Computed values

Si-N bond cleavage in Si(NH2)F2-N(SiH3)2 (silicon nitride cluster model) by HO2⁻ in water, O-O bond of HO2⁻ retained (microsolvated by 3 extra waters, 1 mol/L etchant, associative route, not the most favorable path found) was studied in ωB97M-V/SMD//B3LYP-D4 (remark: this method missed its lab check; rough, as a constrained structure stands in for a saddle; ωB97M-V's Si-N barriers are far below those from measured etch rates), where its largest free energy barrier at 25 °C measured from the reactants or any preceding minimum equals 52.4 kJ mol⁻¹. Within r2SCAN meta-GGA, the H_i defect in C-type Y2O3 (N↑ − N↓ equivalent to 0 μB at q = +1 and 1 μB at q = 0) (remark: one charge is never the lowest (negative U)) is found to have a mass-weighted atomic displacement between the relaxed +1 and 0 charge states of 2.85 amu^½ Å and a maximum displacement of any atom between the q = +1 and q = 0 geometries of 0.15 Å. An O atom (in CHO2; bonded to C; accepting 2 H bonds from O) of reacted HCOOH (split into CHO2 (on Hf) and H (on O)) on hydroxyl-covered monoclinic HfO2(001) with a bridging OH density of 7.6 × 10¹⁴ cm⁻² (surface coverage 0.95 nm⁻²) was studied in HSE06 ΔSCF on r2SCAN+rVV10 geometries (remark: not checked against measurements; other products may be lower), where its O 1s core-level shift (CLS) from the line of O bound to C in gas-phase HCOOH equals -1.93 eV. The reaction Ge2H5* + H* → GeH2* + GeH4(g) (elimination from an adsorbed fragment; the group's GeH3 leaves with the other site's H, and its Ge atom bonds to that site) at two bonded surface atoms (Ge-Ge2H5 and Ge-H) on otherwise passivated Si(110):H surface (in-plane supercell area of 1.25 nm²) was studied in HSE06-D3(BJ)//r2SCAN+rVV10 with a ωB97M-V cluster correction (remark: not checked against measurements; the saddle may be that of another motion), where its highest minimum-to-saddle barrier equals 2.55 eV and its reverse Ea, largest rise from a local minimum to a saddle along the reverse path equals 0.87 eV. A Zn atom (neighbours O at 1.93, 1.96, 2.00 and 2.02 Å; nearest metal Ga at 3.18 Å; 4.7 Å from the defect) at an O vacancy holding one H (charge 0; as H on metal; the missing O was bonded to 2 Ga and 1 Zn; nearest metals Zn at 1.7 Å, Ga at 2.1 Å, Ga at 2.5 Å, Ga at 3.0 Å and Ga at 3.2 Å) in gallium zinc oxide (amorphous, 2 Ga per 1 Zn) was studied in HSE06 on r2SCAN geometries (remark: a learned potential made the glass; it may ionize in a larger cell; this form is never the stable one in HSE06), where its integrated s spin density within the atom's PAW sphere equals 0.003 electrons, its α minus β p-electron population in the atom's PAW sphere equals 0.001 electrons and its d contribution to the atomic spin moment inside the PAW sphere equals 0.000 electrons. A suspended (110)-oriented film, 3.95 nm in thickness, of cubic Ir [Fm-3m, no. 225] (at 300 K, for charge transport in the [001] direction in a slab of 29 atomic planes) was studied in RPBE on rescaled r2SCAN geometries (remark: not checked against measurements; a lower magnetic state may have been missed), where its ballistic-limit G/W (chemical potential shift Δμ = -0.2 eV) equals 61.8 G₀/nm, its ballistic-limit G/W (chemical potential shift Δμ = -0.1 eV) equals 65.3 G₀/nm, its ballistic-limit G/W (chemical potential shift Δμ = +0.1 eV) equals 69.3 G₀/nm and its ballistic-limit G/W (chemical potential shift Δμ = +0.2 eV) equals 72.2 G₀/nm. Within transition-state theory on PBEsol, an isolated V atom adsorbed on bare α-SiO2(0001) terminated by Si–O–Si siloxane bridges (remark: the same calculation in r2SCAN+rVV10 missed its lab check on barriers; the search for paths was incomplete; a saddle lies slightly off the traced path; the prefactor is assumed, and may be tenfold off) is found to have a single-path hopping rate in the most favorable direction at 25 °C of 3.4e+08 s⁻¹, a single-path hopping rate in the most favorable direction at 100 °C of 3.1e+09 s⁻¹, a single-path hopping rate in the most favorable direction at 250 °C of 4.1e+10 s⁻¹ and a single-path hopping rate in the most favorable direction at 400 °C of 1.8e+11 s⁻¹. An In atom (bonded to 5 O; 2.56 Å from the defect) at an O vacancy (charge 0; the missing O was bonded to 2 In, 1 Ga and 1 Zn; nearest metals Ga at 1.5 Å, In at 2.1 Å, In at 2.6 Å, Zn at 2.9 Å and Zn at 3.0 Å) in amorphous mixed oxide of indium, gallium and zinc in the atomic proportions 3:2:1 was studied in HSE06 on r2SCAN geometries (remark: such values missed their lab check, which had only other elements; a learned potential made the glass; the sign means little, as η is near 1), where its ¹¹⁵In NMR quadrupolar coupling parameter C_Q equals -343 MHz.